DFT results

compound  symmetry  theory  result
AgBi2F12  P-1  r²SCAN+rVV10  theoretical density 5.86 g cm⁻³; ΔE vs. competing phases -12 meV/atom; cohesive energy 3.13 eV per atom
KV5S8  Cm  DFT (r2SCAN)  theoretical density 3.57 g cm⁻³; ΔE vs. competing phases -8 meV/atom; cohesive energy 4.71 eV per atom
Nb3SeI6  Cm  r²SCAN+rVV10  theoretical density 5.98 g cm⁻³; cohesive energy 3.86 eV per atom
CsVF3  P63/mmc  DFT (r2SCAN)  theoretical density 4.42 g cm⁻³; ΔE vs. competing phases 22 meV/atom; cohesive energy 4.65 eV per atom